| Compound | System | Method | Remark | Result |
|---|---|---|---|---|
| MoOF4* + B* → MoOF3* + BF* over Mo(110) at an B precoverage of 23.2 per nm² | 1.12 nm² cell | harmonic transition-state theory on RPBE//rev-vdW-DF2 | the barrier may be too high, as the path starts above the reactants' lowest state; the barrier may be too low, as DFT didn't follow the whole path; DFT didn't follow the whole path; may be too fast, as any rise to the separated fragments isn't counted | log10 of the forward reaction rate per site in s⁻¹ at unit coverages and 200 °C 7.1; log10 of the forward reaction rate per site in s⁻¹ at unit coverages and 300 °C 8.1; log10 of the forward reaction rate per site in s⁻¹ at unit coverages and 400 °C 8.8 |
| decomposition of surface-bound SiH2Cl to surface-bound SiHCl and hydrogen adatom on Ru(0001) | - | harmonic transition-state theory on RPBE//rev-vdW-DF2 | - | log₁₀ of the forward rate constant kf (s⁻¹) at 200 °C 8.8; log₁₀ of the forward rate constant kf (s⁻¹) at 300 °C 9.5; log₁₀ of the forward rate constant kf (s⁻¹) at 400 °C 10.0; log10 of the reverse rate constant in s⁻¹ at 300 °C, per site at unit coverages 7.9 |